Relaxed structures from a DFT study of a Si vacancy near the interface of Al2O3 on Si(001)

They can include metastable forms and reference structures, such as a clean host or a free molecule. Learned potentials proposed many of the starting structures, and made any amorphous part.

A periodic cell (Al54H4O93Si103, charge +1, net moment 1 μB), relaxed in r2SCAN:
254
Lattice="10.8885 0 0 0 10.8885 0 0.0498 0.3116 31.9149" pbc="T T T"
O 9.712 1.751 0.08
O 3.918 7.053 0.056
Si 8.187 2.512 0.391
Si 4.998 5.893 0.498
Si 5.949 10.388 0.455
Si 7.704 8.766 0.584
Si 10.597 0.443 0.698
Si 2.929 8.191 0.717
Si 1.936 3.447 1.06
Si 10.313 5.378 1.222
Si 6.746 1.326 1.815
O 0.292 3.919 1.757
Si 6.786 6.952 1.76
Si 1.507 1.344 1.913
Si 3.941 4.348 1.944
Si 1.221 6.954 1.854
Si 9.432 9.699 1.88
Si 4.311 9.565 1.974
Si 8.432 5.663 2.889
Si 5.46 2.894 3.092
Si 2.968 0.105 3.235
Si 0.038 8.425 3.216
Si 8.178 0.206 3.295
Si 0.318 2.873 3.271
Si 2.687 5.751 3.336
Si 5.615 8.263 3.353
Si 6.971 4.288 4.339
Si 9.573 1.653 4.517
Si 9.565 7.012 4.524
Si 4.193 1.578 4.59
Si 1.457 9.749 4.554
Si 1.47 4.308 4.715
Si 4.144 7.021 4.66
Si 6.905 9.694 4.685
Si 5.592 5.608 5.843
Si 0.105 0.27 5.871
Si 8.214 2.979 5.884
Si 5.521 0.2 5.977
Si 2.841 2.906 5.995
Si 0.025 5.671 5.955
Si 8.274 8.338 5.988
Si 2.779 8.392 5.975
Si 1.435 1.563 7.324
Si 6.903 1.581 7.296
Si 4.239 4.285 7.275
Si 9.569 4.297 7.306
Si 1.43 7.012 7.315
Si 6.876 6.975 7.3
Si 4.139 9.738 7.335
Si 9.652 9.762 7.264
Si 8.279 0.206 8.645
Si 2.839 5.637 8.631
Si 2.776 0.191 8.695
Si 0.051 2.923 8.663
Si 5.541 2.931 8.669
Si 8.231 5.643 8.687
Si 5.513 8.35 8.662
Si 0.092 8.403 8.66
Si 4.16 1.565 10.004
Si 1.45 4.282 9.989
Si 4.169 6.984 10.046
Si 9.6 7.047 10.006
Si 6.907 9.719 9.999
Si 9.604 1.553 10.066
Si 6.889 4.276 10.054
Si 1.427 9.72 10.078
Si 5.555 0.221 11.335
Si 0.085 5.671 11.327
Si 2.779 2.895 11.359
Si 8.212 2.9 11.426
Si 5.564 5.651 11.424
Si 2.792 8.333 11.405
Si 8.243 8.368 11.411
Si 0.059 0.182 11.457
Si 4.19 4.218 12.681
Si 9.583 4.339 12.681
Si 4.219 9.729 12.654
Si 6.858 1.523 12.819
Si 1.439 1.56 12.787
Si 1.411 6.972 12.766
Si 6.936 7.006 12.832
Si 9.551 9.72 12.836
Si 2.885 0.139 14.047
Si 10.875 2.98 14.038
Si 2.846 5.554 13.999
Si 5.558 8.455 14.088
Si 5.474 2.896 14.158
Si 8.305 5.608 14.209
Si 10.904 8.308 14.156
Si 8.175 0.181 14.26
Si 4.177 7.005 15.252
Si 1.47 4.219 15.357
Si 1.469 9.701 15.358
Si 9.523 1.693 15.504
Si 6.86 4.226 15.526
Si 4.123 1.506 15.558
Si 9.624 6.972 15.679
Si 6.797 9.711 15.707
Si 0.48 0.629 16.397
Si 2.172 2.308 16.567
Si 5.715 5.932 16.639
Si 2.695 8.159 16.618
Si 0.538 5.823 16.756
Si 7.976 2.748 17.041
Si 7.999 8.128 17.028
Si 5.615 0.45 17.086
O 1.593 7.035 17.151
O 6.871 6.939 17.28
O 6.989 1.4 17.504
H 0.165 0.348 17.829
H 4.925 5.381 17.758
O 3.611 8.729 17.808
O 2.167 2.365 18.233
O 0.445 5.05 18.201
O 8.538 8.767 18.406
O 8.307 3.354 18.478
O 5.216 0.38 18.723
Al 1.62 0.845 19.285
Al 1.053 3.621 19.26
O 1.488 10.023 19.289
Al 7.041 0.889 19.405
Al 3.744 8.257 19.464
O 8.8 0.611 19.614
O 2.492 4.662 19.614
O 5.446 7.604 19.62
O 0.365 2.037 19.748
O 5.418 4.69 19.829
Al 1.16 6.047 19.752
O 7.923 5.609 19.868
Al 8.66 9.641 19.949
O 2.255 7.466 20.001
Al 7.643 3.77 20.148
Al 6.261 6.142 20.06
O 10.689 7.21 20.1
O 6.594 2.288 20.323
O 6.915 10.171 20.318
Al 4.466 0.2 20.414
Al 0.863 8.773 20.367
O 2.918 1.04 20.491
Al 3.906 4.418 20.579
O 0.258 4.682 20.57
Al 9.836 1.582 20.67
Al 9.114 6.643 20.707
O 4.298 9.395 20.705
O 10.181 9.634 20.837
Al 6.041 8.718 20.974
O 8.074 8.113 21.098
O 9.071 3.125 21.175
O 4.151 3.023 21.62
O 6.12 6.584 21.816
O 5.237 0.715 21.94
Al 2.843 1.89 22.046
O 3.411 5.477 22.023
O 10.556 0.919 22.137
Al 5.858 2.481 22.072
O 6.932 4.037 22.08
Al 10.403 4.469 22.131
O 1.385 9.158 22.132
O 9.059 5.702 22.241
O 1.551 3.114 22.367
Al 10.665 9.996 22.555
Al 4.662 6.44 22.771
O 6.233 9.117 22.752
O 7.366 1.657 22.942
Al 8.187 8.42 22.917
Al 8.33 3.105 22.99
Al 2.159 4.651 22.984
O 0.706 5.61 23.049
Al 6.681 10.913 22.954
Al 7.217 5.554 23.122
O 9.98 8.262 23.194
O 2.15 0.902 23.306
O 3.984 7.927 23.294
O 8.363 10.188 23.325
O 10.082 3.219 23.439
Al 2.416 8.708 23.444
Al 0.472 1.903 23.455
O 5.226 2.694 23.968
O 5.474 5.533 24.015
Al 10.886 6.964 23.979
O 7.647 7.121 24.004
O 7.95 4.327 24.341
Al 4.965 9.149 24.3
O 10.86 10.638 24.313
O 2.924 4.149 24.481
O 5.718 10.792 24.521
O 1.452 7.791 24.631
Al 4.708 4.172 24.712
O 3.174 9.751 24.702
Al 9.211 10.383 24.884
Al 2.019 0.362 25.04
Al 4.986 1.368 25.069
O 0.963 2.036 25.267
O 10.262 6.125 25.4
Al 8.873 5.036 25.621
O 3.357 1.515 25.671
Al 7.4 7.638 25.697
O 5.704 8.254 25.678
O 8.591 8.972 25.773
Al 2.272 3.078 25.851
O 8.602 0.539 26.2
Al 1.938 8.376 26.269
O 5.816 1.938 26.54
O 4.458 4.293 26.491
O 7.76 6.072 26.524
O 1.423 10.158 26.497
O 1.796 4.831 26.718
O 3.428 7.386 26.782
O 9.888 4.218 26.857
Al 0.23 5.707 27.001
Al 7.329 1.306 27.096
Al 3.383 5.654 27.081
O 0.728 7.476 27.286
Al 5.168 8.064 27.436
Al 8.228 9.704 27.413
O 2.699 2.804 27.717
Al 4.678 2.792 27.651
O 7.238 8.247 27.737
Al 0.388 10.807 27.777
O 7.94 2.627 28.04
Al 9.654 2.931 27.982
O 9.923 9.678 28.069
O 7.029 10.862 28.196
O 10.639 1.5 28.321
O 5.635 6.495 28.285
Al 7.599 6.547 28.259
O 4.646 9.378 28.384
Al 10.599 8.08 28.626
O 4.397 1.3 28.769
Al 1.864 4.17 28.768
O 0.446 5.219 28.832
O 9.363 6.874 28.822
O 5.549 3.715 28.916
O 3.294 5.228 28.855
Al 2.675 1.489 28.957
O 1.752 10.892 28.999
Al 5.429 10.714 29.09
Al 7.229 3.521 29.419
O 7.903 5.124 29.357
Al 4.975 5.331 29.411
O 9.847 3.425 29.695
Al 9.742 5.314 29.816
O 1.663 2.684 29.911
O 0.525 8.51 30.04
Al 10.867 2.05 30.158
Al 1.325 9.925 30.442
O 5.635 10.863 30.815
O 7.415 2.756 30.935
O 0.288 0.433 31.044
O 5.465 5.486 31.041
H 8.223 8.74 31.12
H 1.729 4.32 31.633
O 10.007 5.552 31.576
O 2.531 9.658 31.602

A periodic cell (Al54H4O93Si103, charge +2), relaxed in r2SCAN:
254
Lattice="10.8885 0 0 0 10.8885 0 0.0498 0.3116 31.9149" pbc="T T T"
O 3.86 7.094 0.043
O 9.486 1.746 0.407
Si 7.908 2.083 0.382
Si 4.943 5.929 0.485
Si 5.889 10.341 0.455
Si 7.679 8.764 0.596
Si 10.537 0.484 0.746
Si 2.859 8.213 0.724
Si 1.875 3.45 1.058
Si 10.282 5.382 1.234
O 0.251 3.928 1.778
Si 6.734 6.963 1.769
Si 1.467 1.357 1.932
Si 3.87 4.384 1.927
Si 1.173 6.966 1.873
Si 9.408 9.691 1.893
Si 6.541 1.286 1.974
Si 4.253 9.558 2.001
Si 8.382 5.679 2.906
Si 5.342 2.962 3.16
Si 10.881 8.424 3.244
Si 2.919 0.114 3.254
Si 8.15 0.198 3.32
Si 0.279 2.88 3.296
Si 2.635 5.764 3.352
Si 5.575 8.267 3.37
Si 6.929 4.304 4.367
Si 9.531 1.665 4.536
Si 9.524 7.012 4.549
Si 4.122 1.584 4.635
Si 1.413 9.753 4.575
Si 1.428 4.316 4.736
Si 4.098 7.028 4.674
Si 6.862 9.695 4.707
Si 0.063 0.276 5.889
Si 8.171 2.983 5.905
Si 5.546 5.621 5.866
Si 5.481 0.208 5.996
Si 2.785 2.917 6.033
Si 10.873 5.672 5.977
Si 8.234 8.341 6.008
Si 2.739 8.397 5.993
Si 6.865 1.585 7.316
Si 4.203 4.289 7.297
Si 9.532 4.299 7.325
Si 1.393 7.015 7.332
Si 6.837 6.981 7.321
Si 9.616 9.764 7.281
Si 1.387 1.565 7.35
Si 4.103 9.741 7.352
Si 2.804 5.642 8.649
Si 2.742 0.195 8.71
Si 8.245 0.208 8.661
Si 5.508 2.936 8.687
Si 10.899 2.926 8.687
Si 8.197 5.647 8.702
Si 0.06 8.407 8.676
Si 5.477 8.356 8.681
Si 4.13 1.566 10.016
Si 1.419 4.284 10.005
Si 9.57 7.049 10.019
Si 6.877 9.721 10.015
Si 9.572 1.552 10.085
Si 6.86 4.278 10.069
Si 4.138 6.986 10.062
Si 1.398 9.721 10.092
Si 5.528 0.225 11.347
Si 0.057 5.675 11.339
Si 2.753 2.896 11.371
Si 8.184 2.902 11.441
Si 5.539 5.653 11.437
Si 2.765 8.335 11.418
Si 8.218 8.37 11.423
Si 0.034 0.182 11.471
Si 4.169 4.215 12.688
Si 9.559 4.339 12.691
Si 4.196 9.728 12.663
Si 6.835 1.522 12.831
Si 1.419 1.557 12.798
Si 1.388 6.972 12.778
Si 6.915 7.006 12.843
Si 9.531 9.717 12.847
Si 10.859 2.982 14.041
Si 2.829 5.555 14.002
Si 2.866 0.137 14.059
Si 5.54 8.457 14.094
Si 5.454 2.896 14.166
Si 8.286 5.608 14.22
Si 10.886 8.307 14.168
Si 8.158 0.179 14.266
Si 4.161 7.005 15.253
Si 1.459 4.216 15.358
Si 1.452 9.698 15.371
Si 9.513 1.69 15.501
Si 6.841 4.224 15.532
Si 4.116 1.499 15.565
Si 9.614 6.965 15.689
Si 6.788 9.704 15.711
Si 0.466 0.629 16.407
Si 2.164 2.303 16.564
Si 5.698 5.934 16.641
Si 2.686 8.157 16.626
Si 0.534 5.817 16.762
Si 7.974 2.747 17.034
Si 7.992 8.121 17.035
Si 5.62 0.444 17.087
O 1.586 7.032 17.165
O 6.862 6.931 17.287
O 6.995 1.395 17.5
H 0.15 0.358 17.841
H 4.897 5.392 17.756
O 3.621 8.726 17.802
O 2.173 2.362 18.229
O 0.453 5.037 18.202
O 8.537 8.766 18.408
O 8.318 3.353 18.467
O 5.239 0.363 18.725
Al 1.645 0.842 19.283
Al 1.077 3.616 19.261
O 1.514 10.02 19.279
Al 7.066 0.885 19.397
Al 3.77 8.26 19.457
O 8.826 0.609 19.61
O 2.523 4.661 19.592
O 5.474 7.613 19.603
Al 1.191 6.048 19.732
O 0.399 2.031 19.773
O 5.462 4.689 19.811
O 7.957 5.613 19.849
Al 8.687 9.644 19.948
Al 6.296 6.15 20.025
O 2.285 7.464 19.997
Al 7.66 3.772 20.134
O 10.718 7.212 20.081
O 6.619 2.283 20.316
O 6.942 10.178 20.335
Al 0.892 8.769 20.355
Al 4.497 11.077 20.415
O 2.953 1.035 20.477
Al 3.942 4.418 20.551
O 0.299 4.687 20.571
Al 9.858 1.576 20.675
Al 9.143 6.649 20.683
O 4.324 9.386 20.712
O 10.214 9.641 20.833
Al 6.07 8.71 20.971
O 8.109 8.118 21.088
O 9.095 3.127 21.163
O 4.186 3.026 21.597
O 6.157 6.594 21.788
O 5.258 0.715 21.945
Al 2.886 1.89 22.024
O 3.447 5.477 22.002
Al 5.889 2.48 22.055
O 6.961 4.038 22.065
Al 10.426 4.491 22.12
O 1.418 9.144 22.124
O 10.56 0.919 22.163
O 9.083 5.713 22.224
O 1.598 3.12 22.357
Al 10.708 9.99 22.551
Al 4.701 6.439 22.742
O 6.269 9.113 22.75
O 7.398 1.657 22.933
Al 8.225 8.418 22.903
Al 6.72 10.911 22.939
Al 8.362 3.107 22.969
Al 2.194 4.663 22.965
O 0.739 5.619 23.044
Al 7.252 5.557 23.095
O 10.015 8.26 23.189
O 2.165 0.902 23.27
O 4.023 7.914 23.292
O 8.404 10.184 23.323
Al 0.516 1.94 23.417
O 10.117 3.242 23.422
Al 2.455 8.693 23.43
O 5.249 2.698 23.943
O 5.513 5.539 23.99
Al 0.037 6.97 23.974
O 7.684 7.117 23.991
O 7.981 4.33 24.326
Al 5.004 9.147 24.283
O 0.041 10.579 24.333
O 2.954 4.165 24.477
O 5.766 10.788 24.517
O 1.495 7.783 24.635
Al 4.746 4.181 24.682
O 3.212 9.755 24.665
Al 9.263 10.357 24.871
Al 2.031 0.337 24.988
Al 5.012 1.362 25.029
O 0.982 2.03 25.234
O 10.3 6.135 25.4
O 3.38 1.497 25.621
Al 8.902 5.051 25.597
Al 7.436 7.634 25.677
O 5.747 8.262 25.678
Al 2.308 3.046 25.801
O 8.638 8.953 25.77
O 8.64 0.513 26.192
Al 1.979 8.362 26.27
O 5.852 1.945 26.499
O 4.52 4.318 26.464
O 7.796 6.079 26.52
O 1.506 10.144 26.507
O 1.82 4.827 26.734
O 3.473 7.388 26.771
O 9.899 4.237 26.855
Al 0.248 5.713 27.002
Al 3.424 5.657 27.037
Al 7.353 1.289 27.056
O 0.768 7.474 27.316
Al 5.22 8.066 27.434
Al 8.268 9.704 27.393
Al 4.73 2.814 27.603
O 2.776 2.798 27.655
Al 0.429 10.798 27.721
O 7.286 8.255 27.752
O 7.966 2.602 28.024
Al 9.67 2.937 27.952
O 9.965 9.69 28.057
O 10.722 1.531 28.183
O 7.064 10.863 28.185
O 5.697 6.503 28.295
Al 7.645 6.55 28.256
O 4.678 9.366 28.395
Al 10.62 8.087 28.64
O 4.471 1.297 28.727
Al 1.921 4.184 28.686
O 0.462 5.174 28.84
O 3.332 5.249 28.817
O 9.403 6.861 28.843
Al 2.762 1.483 28.893
O 5.57 3.728 28.898
O 1.724 10.956 29.041
Al 5.473 10.706 29.071
O 7.958 5.088 29.341
Al 7.243 3.512 29.369
Al 4.997 5.347 29.396
O 9.89 3.328 29.714
O 1.782 2.701 29.845
Al 9.773 5.276 29.826
Al 0.152 2.016 29.946
O 0.486 8.566 30.078
Al 1.252 9.997 30.481
O 5.627 10.873 30.814
O 7.353 2.746 30.909
O 0.178 0.561 31.046
O 5.439 5.515 31.041
H 8.18 8.757 31.122
H 1.647 4.279 31.619
O 9.949 5.497 31.601
O 2.43 9.728 31.671

A periodic cell (Al54H4O93Si103, charge +2), relaxed in r2SCAN:
254
Lattice="10.8885 0 0 0 10.8885 0 0.0498 0.3116 31.9149" pbc="T T T"
O 4.012 7.149 0.04
O 9.541 1.773 0.346
Si 7.974 2.141 0.359
Si 5.097 5.991 0.498
Si 5.952 10.37 0.46
Si 2.748 3.19 0.565
Si 7.784 8.832 0.604
Si 10.64 0.555 0.705
Si 0.311 4.999 0.715
Si 2.975 8.259 0.677
Si 1.499 1.653 1.832
Si 1.341 6.933 1.787
Si 6.829 7.04 1.774
Si 9.512 9.76 1.879
Si 6.634 1.322 1.966
Si 4.088 4.449 1.968
Si 4.263 9.668 1.986
Si 0.122 3.284 2.899
Si 0.028 8.351 3.143
Si 2.84 0.238 3.186
Si 5.437 2.964 3.197
Si 8.169 5.71 3.181
Si 8.244 0.257 3.313
Si 2.735 5.773 3.316
Si 5.595 8.356 3.359
Si 9.644 1.806 4.401
Si 6.863 4.32 4.52
Si 9.55 7.028 4.543
Si 1.416 9.757 4.488
Si 4.119 1.606 4.599
Si 1.389 4.355 4.579
Si 4.147 7.073 4.649
Si 6.914 9.757 4.677
Si 0.064 0.322 5.79
Si 2.742 2.966 5.934
Si 8.246 3 5.894
Si 0.033 5.697 5.944
Si 5.494 5.669 5.944
Si 2.758 8.447 5.943
Si 5.497 0.25 5.967
Si 8.251 8.391 6
Si 9.635 9.825 7.238
Si 1.4 1.582 7.277
Si 6.898 1.614 7.28
Si 4.133 4.309 7.284
Si 9.575 4.333 7.305
Si 6.865 7.014 7.314
Si 1.418 7.058 7.294
Si 4.13 9.769 7.315
Si 8.25 0.238 8.645
Si 5.506 2.968 8.64
Si 0.073 8.451 8.634
Si 2.756 0.231 8.667
Si 0.038 2.936 8.656
Si 2.786 5.681 8.651
Si 8.225 5.673 8.688
Si 5.492 8.39 8.671
Si 4.147 1.589 9.981
Si 1.419 4.301 9.991
Si 6.865 4.302 10.031
Si 4.152 7.01 10.042
Si 9.592 7.083 9.989
Si 6.893 9.748 10
Si 9.586 1.579 10.057
Si 1.417 9.754 10.054
Si 5.534 0.249 11.333
Si 0.057 5.694 11.325
Si 0.045 0.205 11.447
Si 2.768 2.919 11.354
Si 8.188 2.926 11.416
Si 5.547 5.672 11.423
Si 2.775 8.366 11.399
Si 8.234 8.392 11.409
Si 4.206 9.751 12.648
Si 4.182 4.231 12.677
Si 9.558 4.361 12.673
Si 6.841 1.548 12.809
Si 1.43 1.576 12.773
Si 1.397 6.991 12.75
Si 6.926 7.023 12.821
Si 9.545 9.741 12.828
Si 10.86 2.997 14.028
Si 2.83 5.573 13.997
Si 2.873 0.159 14.052
Si 5.55 8.475 14.086
Si 5.461 2.913 14.17
Si 8.287 5.621 14.216
Si 10.896 8.321 14.155
Si 8.162 0.2 14.251
Si 4.173 7.017 15.237
Si 1.463 4.22 15.345
Si 1.46 9.714 15.352
Si 9.511 1.705 15.486
Si 6.85 4.239 15.533
Si 4.118 1.515 15.563
Si 9.621 6.979 15.667
Si 6.795 9.729 15.696
Si 0.455 0.629 16.399
Si 2.154 2.305 16.571
Si 5.7 5.95 16.647
Si 2.696 8.171 16.623
Si 0.538 5.824 16.761
Si 8.003 8.141 17.029
Si 5.618 0.46 17.103
Si 7.976 2.752 17.052
O 1.587 7.047 17.115
O 6.867 6.96 17.248
O 6.99 1.408 17.497
H 0.124 0.341 17.823
H 4.91 5.412 17.771
O 3.628 8.721 17.803
O 2.152 2.357 18.227
O 0.462 5.044 18.191
O 8.548 8.778 18.394
O 8.332 3.355 18.477
O 5.229 0.368 18.727
Al 1.635 0.831 19.303
Al 1.04 3.608 19.282
O 1.494 10.013 19.263
Al 7.055 0.874 19.428
Al 3.772 8.238 19.463
O 8.811 0.598 19.613
O 2.484 4.638 19.63
O 5.474 7.591 19.605
O 0.378 2.013 19.769
O 5.406 4.689 19.814
Al 1.173 6.035 19.771
O 7.935 5.594 19.865
O 2.272 7.453 19.975
Al 8.675 9.626 19.961
Al 6.271 6.122 20.069
O 10.703 7.204 20.09
Al 7.675 3.755 20.169
O 6.607 2.285 20.321
O 6.927 10.152 20.319
Al 0.878 8.764 20.359
Al 4.487 11.069 20.437
O 2.944 1.03 20.482
Al 3.909 4.402 20.588
O 0.231 4.682 20.555
Al 9.844 1.553 20.692
Al 9.135 6.619 20.711
O 4.317 9.374 20.705
O 10.205 9.634 20.831
Al 6.063 8.688 20.984
O 8.099 8.098 21.093
O 9.092 3.103 21.177
O 4.168 3.006 21.624
O 6.138 6.584 21.809
O 5.267 0.701 21.95
Al 2.843 1.891 22.033
O 3.426 5.463 22.021
Al 5.878 2.474 22.091
O 6.958 4.029 22.075
Al 10.434 4.462 22.145
O 1.402 9.12 22.12
O 10.537 0.897 22.17
O 9.077 5.685 22.245
O 1.553 3.123 22.341
Al 10.685 9.966 22.563
Al 4.685 6.41 22.773
O 6.259 9.102 22.752
O 7.403 1.64 22.928
Al 8.212 8.393 22.922
Al 8.354 3.096 22.998
Al 2.193 4.633 23.007
O 0.739 5.599 23.046
Al 6.72 10.896 22.955
Al 7.235 5.538 23.135
O 2.11 0.881 23.242
O 10.004 8.227 23.181
O 4.012 7.895 23.282
O 8.402 10.164 23.304
Al 0.489 1.905 23.444
O 10.104 3.218 23.443
Al 2.444 8.67 23.428
O 5.297 2.702 23.972
O 5.507 5.51 24.006
Al 10.916 6.946 23.986
O 7.657 7.105 24.016
Al 4.983 9.14 24.285
O 10.897 10.558 24.334
O 7.975 4.315 24.353
O 2.98 4.073 24.46
O 5.78 10.772 24.53
O 1.491 7.762 24.64
O 3.22 9.759 24.609
Al 4.744 4.167 24.746
Al 9.232 10.356 24.87
Al 2.047 0.317 24.974
Al 5.008 1.349 25.031
O 0.963 1.993 25.247
O 10.275 6.123 25.4
O 3.366 1.45 25.537
Al 8.879 5.065 25.627
Al 7.385 7.633 25.711
O 5.678 8.23 25.689
O 8.592 8.956 25.755
Al 2.27 3.041 25.852
O 8.609 0.52 26.176
Al 1.941 8.285 26.302
O 5.81 1.932 26.523
O 4.51 4.354 26.525
O 7.756 6.069 26.544
O 1.511 10.077 26.487
O 1.78 4.828 26.567
O 9.883 4.27 26.906
O 3.412 7.307 26.87
Al 0.284 5.647 26.993
Al 7.32 1.278 27.054
Al 3.28 5.547 27.156
O 0.713 7.426 27.319
Al 5.13 8.023 27.446
Al 8.246 9.694 27.389
O 2.844 2.718 27.578
Al 4.688 2.809 27.628
O 7.257 8.247 27.723
Al 0.43 10.761 27.68
Al 9.669 2.906 27.915
O 7.957 2.597 28
O 9.953 9.665 28.039
O 10.682 1.478 28.133
O 7.05 10.852 28.185
Al 7.599 6.557 28.275
O 5.676 6.511 28.362
O 4.655 9.351 28.409
Al 10.59 8.062 28.645
O 4.471 1.291 28.806
Al 2.751 1.529 28.848
O 5.552 3.722 28.921
O 0.468 5.286 28.945
O 9.324 6.898 28.91
O 3.27 5.216 29.006
O 1.71 10.985 29.004
Al 5.456 10.695 29.079
Al 7.228 3.491 29.346
O 7.936 5.068 29.34
Al 5.002 5.332 29.444
O 9.922 3.312 29.66
Al 1.81 4.487 29.711
Al 9.718 5.284 29.788
Al 0.132 1.943 29.868
O 1.746 2.671 29.88
O 0.532 8.548 30.043
Al 1.296 9.987 30.429
O 5.698 10.84 30.819
O 7.38 2.741 30.892
O 0.19 0.523 31.011
O 5.519 5.509 31.073
H 8.246 8.793 31.129
H 3.689 2.982 31.411
O 10.085 5.431 31.543
O 2.505 9.727 31.597
O 1.696 4.601 31.657
